DFT results

[r²SCAN] monoclinic β-Ga2O3 (C2/m) with 1.67% of the Ga atoms replaced by Ti (6.3×10²⁰ cm⁻³), periodic array of neutral dopants, site beside 6 O, at the undoped r2SCAN lattice, no spin-orbit coupling (remark: not checked against measurements; dopant states pin the Fermi level, so the carrier count is an estimate): mean energy of the lowest minority-spin Ti d level in the conduction band (above the valence band edge) = 4.95 eV, bottom of the lowest minority-spin Ti d level in the conduction band (above the valence band edge) = 4.76 eV, top of the lowest minority-spin Ti d level in the conduction band (above the valence band edge) = 5.07 eV, filling of the lowest minority-spin Ti d level in the conduction band = 0.0 %, share on Ti of the lowest minority-spin Ti d level in the conduction band = 72 %